Q: What does PBEsol on HSE06 geometries give for the complex formed by a hafnium substitutional on silicon and a boron substitutional on silicon (HfSi–BSi) in α-quartz SiO2 (charge 0, spin 1/2, about C1 symmetry, nucleus: Hf with 4 O at 1.90 to 2.03 Å, part of the defect, 2.03 Å from the atom with the most spin)?
A: The spin density integrated over the atom's Voronoi cell is 0.006 electrons.

Task: estimate the r²SCAN+rVV10 result for the reaction Zr(NMe2)3* + F* + HNMe2(g) → Zr(NMe2)4* + HF(g) at the added Zr atom (originally bonded to 6 F) on β-ZrF4(100) with one ZrF4 adunit (surface area of 1.54 nm² per cell) (remark: not checked against measurements; a state may be metastable).
Answer: ligand-uptake reaction energy 1.72 eV

Task: estimate the RPBE-D3//r²SCAN+rVV10 result for WF6 on GaAs(110) with OH on all top Ga sites and H on all top As sites, one per site (not dissociated, surface concentration 0.74E14 cm-2) (remark: not checked against measurements; the surface is metastable, as it has a lower form; at best metastable, as a reacted form is lower in r2SCAN+rVV10).
Answer: E_ads (negative for stable adsorption) -0.60 eV

Task: estimate the PBEsol ΔSCF on r²SCAN+rVV10 geometries result for a C atom (in C4H12HfN2; bonded to 3 H and N; one of 4 alike) of the adsorbed product of the step O-H* + O-Hf(NMe2)3* → (O)2Hf(NMe2)2* + HNMe2 (earlier: Hf(NMe2)4 binds at O-H and loses NMe2 as HNMe2) on hydroxylated monoclinic ZrO2(-111), with 4.5 bridging OH per nm² (coverage 0.75 per nm²) (remark: its lab check passed, but had no case like this; the product may have lower forms).
Answer: EB(C 1s) (adsorbate-free surface E_vac = 0, calibrated to one experimental line) 290.06 eV

Task: estimate the HSE06 result for Ir on Ti's site in tetragonal SrTiO3 [I4/mcm] (charge +2, spin 3/2, about C1 symmetry, nucleus: Ir with 6 O at 1.89 to 1.92 Å, part of the defect and with the most spin) (remark: transition-metal guests' couplings missed their lab check; some of the distortion may be the host's own; the orbital term is left out, and may be large; the isotropic part lacks core polarization; in a test radical the isotropic part was over 25% off the all-electron value).
Answer: anisotropic ¹⁹³Ir hyperfine constant b (A∥ = a + 2b) 0.04 MHz

Q: What does PBEsol give for RuAl (CsCl structure) Σ3 (111)[1-10] STGB containing Mg substituted for Ru (1.62 solutes per nm² of boundary) (remark: not checked against measurements)?
A: The lowest segregation energy relative to the same kind of site in bulk RuAl (negative if bound) is -0.18 eV.

Q: What does ωB97M-V//ωB97X-D3(BJ) give for the gas-phase dissociative ionization e⁻ + ZrH(vinyl)3 → Zr(vinyl)3⁺ (rearranged) + H + 2 e⁻ (remark: not checked against measurements)?
A: The 0 K thermochemical threshold energy is 8.69 eV.

Q: What does HSE06 give for the complex formed by antisite phosphorus on the indium sublattice and a magnesium substitutional on indium (PIn–MgIn) in zinc-blende InP [F-43m, no. 216] (charge 0, spin 1/2, about C1 symmetry, nucleus: In with 4 P at 2.54 to 2.61 Å, 6.46 Å from the atom with the most spin)?
A: The spin density integrated over the atom's Voronoi cell is 0.019 electrons, the s contribution to the site's PAW-sphere spin magnetisation is 0.005 electrons, the integrated p spin density inside the atomic PAW sphere is 0.009 electrons and the d contribution to the site's PAW-sphere spin magnetisation is 0.003 electrons.